We ran DFT-r2SCAN on stannite copper cadmium germanium selenide (biaxially strained by -1.5% in the (100) plane) and found that its average volume per atom is 22.9 Å^3/atom. When Co9B2Ge4 [I-42m, no. 121] (uniaxially strained by +4.5% along [001]) is calculated with DFT-PBEsol, the average volume per atom is 10.8 Å^3/atom. When Pt3Se4Te2 [Cm, no. 8] (under an applied pressure of 4.5 GPa) is calculated with rev-vdW-DF2, the average volume per atom is 20.6 Å^3/atom. We ran r2SCAN+D4 on C6H14N2Te10 [P-1, no. 2] and found that its average volume per atom is 17.9 Å^3/atom.